Computed values

Formula & Space group & System & Theory & Remark & Result \\
\hline
Ti3FeRh2 & P4/mmm & - & HSE03 & doubtful: the cells may be in different spin or electronic states, so their differences needn't come from the stated change & lowest Γ-point phonon frequency excluding acoustic modes (imaginary reported as negative) 45.26 1/cm \\
ordered MgS0.25Se0.5Te0.25 & P-4m2 & +1.6% strain along [110], no Poisson relaxation & r2SCAN & - & lowest Γ-point phonon frequency excluding acoustic modes (imaginary reported as negative) 55.89 1/cm; ⟨ε∞⟩ 4.372; long-wavelength index of refraction (isotropic average) 2.091 \\
MoGeSi & P-62m & - & HSE06 & - & lowest Γ-point phonon frequency excluding acoustic modes (imaginary reported as negative) -71.10 1/cm \\
PdCoO2 delafossite & - & uniaxial strain ∥ [0001]: +0.5% & PET-OMat-S (machine-learned potential) & - & lowest Γ-point phonon frequency excluding acoustic modes (imaginary reported as negative) 156.6 1/cm \\
Rb2AuAgS2 & C2/m & - & PET-OMAD-S (machine-learned potential) & - & lowest Γ-point phonon frequency excluding acoustic modes (imaginary reported as negative) 26.11 1/cm \\
SrPtO3 & Cmcm & - & PET-OMat-S+D3(BJ) (machine-learned potential) & - & lowest Γ-point phonon frequency excluding acoustic modes (imaginary reported as negative) 104.0 1/cm; average κL at 300 K 24.59 W m-1 K-1; κl,avg (300 K, no isotope scattering) 24.92 W m-1 K-1 \\
TiCuZnIn & F-43m & - & PBEsol & - & lowest Γ-point phonon frequency excluding acoustic modes (imaginary reported as negative) 131.7 1/cm; electron-phonon coupling strength λ 0.267; electronic MFP λe (T = 300 K) 6.608 nm \\
ZnBi2SnO6 & R3 & - & r²SCAN+D3(BJ)-ATM & - & lowest Γ-point phonon frequency excluding acoustic modes (imaginary reported as negative) 81.11 1/cm; ⟨ε∞⟩ 5.412; long-wavelength index of refraction (isotropic average) 2.326; linear birefringence (e-ray index minus o-ray index) -0.075 \\
Ca3SeC3 & Cmmm & uniaxial strain ∥ [010]: +0.5% & PBEsol & - & lowest Γ-point phonon frequency excluding acoustic modes (imaginary reported as negative) 47.36 1/cm \\
ordered In0.5Ga0.5Se & R3m & - & r²SCAN+D3(BJ) & - & lowest Γ-point phonon frequency excluding acoustic modes (imaginary reported as negative) 17.82 1/cm \\
ordered Co2Si0.5Ge0.5 & Imma & - & r2SCAN & - & lowest Γ-point phonon frequency excluding acoustic modes (imaginary reported as negative) 71.09 1/cm \\
Mg2Cd2HgTe5 & Imm2 & -1.6% biaxial strain in the (100) plane & PBEsol & - & lowest Γ-point phonon frequency excluding acoustic modes (imaginary reported as negative) 21.39 1/cm \\
H3S2 & P1 & - & HSE06+D3 & - & lowest Γ-point phonon frequency excluding acoustic modes (imaginary reported as negative) 40.91 1/cm \\
Ta2InC & R3m & - & PBEsol & - & lowest Γ-point phonon frequency excluding acoustic modes (imaginary reported as negative) 80.67 1/cm \\
ordered Al2Hf0.5Ti0.5O5 & Amm2 & - & HSE06 & - & lowest Γ-point phonon frequency excluding acoustic modes (imaginary reported as negative) 90.02 1/cm \\
MoSSe & P2_1/m & - & r²SCAN+rVV10 & - & lowest Γ-point phonon frequency excluding acoustic modes (imaginary reported as negative) 131.7 1/cm \\
Cs2SiCl4Br2 & I4/mmm & - & r2SCAN & - & lowest Γ-point phonon frequency excluding acoustic modes (imaginary reported as negative) 45.03 1/cm \\
TaPt & Cmcm & - & HSE12s & - & lowest Γ-point phonon frequency excluding acoustic modes (imaginary reported as negative) 88.06 1/cm \\
Mo2Si & I4/mcm & - & HSE06 & - & lowest Γ-point phonon frequency excluding acoustic modes (imaginary reported as negative) 130.9 1/cm \\
Na3Ca3AsSb2 & P-62m & - & r2SCAN & - & lowest Γ-point phonon frequency excluding acoustic modes (imaginary reported as negative) 75.34 1/cm \\
In6P3As2Sb & P-4m2 & - & r2SCAN & - & lowest Γ-point phonon frequency excluding acoustic modes (imaginary reported as negative) 36.25 1/cm; average κL at 300 K 16.92 W m-1 K-1; phonon thermal conductivity κph in the plane normal to c at 300 K 19.15 W m-1 K-1; lattice thermal conductivity parallel to c (300 K) 12.46 W m-1 K-1; κl,avg (300 K, no isotope scattering) 16.97 W m-1 K-1 \\
Na2CaSnCl6 & R3 & - & PBEsol & - & lowest Γ-point phonon frequency excluding acoustic modes (imaginary reported as negative) 68.50 1/cm; ⟨ε∞⟩ 3.251; long-wavelength index of refraction (isotropic average) 1.803; linear birefringence (e-ray index minus o-ray index) -0.003 \\
Ga2AlBSb4 & P3m1 & - & LDA & - & lowest Γ-point phonon frequency excluding acoustic modes (imaginary reported as negative) 38.86 1/cm \\
Mg2ZrRh4In & P4/mmm & - & PBEsol & - & lowest Γ-point phonon frequency excluding acoustic modes (imaginary reported as negative) 111.0 1/cm; phonon-limited basal-plane resistivity at 300 K 7.266 μΩ cm; phonon-limited electrical resistivity ρc at 300 K 6.491 μΩ cm; electron-phonon coupling strength λ 0.093; electronic MFP λe (T = 300 K) 35.23 nm \\